Calculated properties

r²SCAN+rVV10 with HSE06 band edges predicts that rhombohedral RbSmSe2(10-14) contacted by orthorhombic ZrSi(111) (remark: this method failed a lab check: a barrier's change between two metals on one substrate; 4f levels left out) has an n-type SBH of 0.845 eV and a p-type SBH of 1.67 eV.

r²SCAN+rVV10 with HSE06 band edges gives a film of RuAl(110) on YF3(010) (β-YF3 type) an n-type SBH of 3.64 eV.

r²SCAN+rVV10 with HSE06 band edges gives cubic C(110) contacted by cubic LaZn(110) (remark: this method failed a lab check: a barrier's change between two metals on one substrate) an n-type SBH of 4.18 eV and a p-type SBH of 1.13 eV.

r²SCAN+rVV10 with HSE06 band edges gives cubic RbCaF3(100) contacted by cubic Ir2P(100) (remark: this method failed a lab check: a barrier's change between two metals on one substrate) an n-type SBH of 2.68 eV and a p-type SBH of 6.03 eV.

r²SCAN+rVV10 with HSE06 band edges gives P6/mmm ThIr5(10-10) on F-43m GaAs(110) (remark: this method failed a lab check: a barrier's change between two metals on one substrate) an n-type SBH of 0.807 eV and a p-type SBH of 0.499 eV.

r²SCAN+rVV10 with HSE06 band edges predicts that P4/mmm MnAl(201) on Cmc21 Si2N2O(100) (remark: this method failed a lab check: a barrier's change between two metals on one substrate) has an n-type SBH of 3.35 eV and a p-type SBH of 3.30 eV.

r²SCAN+rVV10 with HSE06 band edges predicts that orthorhombic Y3TaO7(110) contacted by orthorhombic FeAl6(001) (remark: this method failed a lab check: a barrier's change between two metals on one substrate) has an n-type SBH of 0.554 eV and a p-type SBH of 4.51 eV.

r²SCAN+rVV10 with HSE06 band edges gives tetragonal BaTiO3(100) contacted by cubic ZrN(100) (remark: this method failed a lab check: a barrier's change between two metals on one substrate) an n-type SBH of 0.0439 eV and a p-type SBH of 3.24 eV.

r²SCAN with HSE06 band edges predicts that the Mo–Si(111) interface (remark: this method failed a lab check: a barrier's change between two contacts on one III–V crystal; this method failed a lab check: a barrier's change between two nitrides or other such compounds on Si or Ge) has an n-type SBH of 0.465 eV and a p-type SBH of 0.654 eV. Measurements on Mo on Si find a Schottky barrier for electrons of 0.68 eV (300 K) and a Schottky barrier for holes of 0.42 eV (p-type).

r²SCAN+rVV10 with HSE06 band edges predicts that P213 PtAl(100) on I-42d AgInS2(110) (remark: this method failed a lab check: a barrier's change between two metals on one substrate) has an n-type SBH of 0.317 eV and a p-type SBH of 1.14 eV.

r²SCAN+rVV10 with HSE06 band edges predicts that monolayer ZrSe3 on Ag(100) (remark: the sheet didn't stay whole; this method failed a lab check: a barrier's change between two contacts, against spectra) has an n-type SBH of 0.347 eV and a p-type SBH of 0.877 eV.

r²SCAN+rVV10 with HSE06 band edges predicts that Fm-3m Pt(111) on Immm LiC(101) (remark: this method failed a lab check: a barrier's change between two metals on one substrate) has an n-type SBH of 1.31 eV and a p-type SBH of 3.34 eV.

r²SCAN+rVV10 with HSE06 band edges gives P4/mmm CoPt(001) on Cmc21 SrBi2Ta2O9(100) (remark: this method failed a lab check: a barrier's change between two metals on one substrate) an n-type SBH of 0.803 eV and a p-type SBH of 2.93 eV.

r²SCAN+rVV10 with HSE06 band edges predicts that tetragonal BaSe3(100) contacted by cubic Au(111) (remark: this method failed a lab check: a barrier's change between two metals on one substrate) has an n-type SBH of 0.729 eV and a p-type SBH of 1.13 eV.

r²SCAN+rVV10 with HSE06 band edges gives rhombohedral ZnGeO3(0001) contacted by cubic Au(111) (remark: this method failed a lab check: a barrier's change between two metals on one substrate) an n-type SBH of 1.90 eV and a p-type SBH of 2.57 eV.

r²SCAN+rVV10 with HSE06 band edges gives tetragonal Ba4Sb2O(001) contacted by orthorhombic ZrGe(001) (remark: this method failed a lab check: a barrier's change between two metals on one substrate) an n-type SBH of 0.372 eV and a p-type SBH of 0.584 eV.